Calculations on gaseous SiH3I⁻ (doublet, anion of: iodosilane) with ωB97X-D3(BJ) yield a ∠(H–Si–I)_max of 153 degrees.